SevenNet-l3i5 (machine-learned potential) gives CaCu2ZrSn2 intermetallic [#160] a shear modulus (Hill average) of 29.58 GPa, a Young's modulus (Hill average) of 77.32 GPa, an elastic constant C11 of 108.9 GPa, an elastic constant C12 of 51.58 GPa, an elastic constant C13 of 48.72 GPa and an elastic constant C33 of 88.86 GPa. GFN1-xTB (tight binding) predicts that In3GaAl3P7 (indium gallium aluminum phosphide) [#160] has a shear modulus (Hill average) of 29.34 GPa, a Young's modulus (Hill average) of 77.13 GPa, an elastic constant C11 of 109.7 GPa, an elastic constant C12 of 50.67 GPa, an elastic constant C13 of 43.32 GPa and an elastic constant C33 of 130.4 GPa.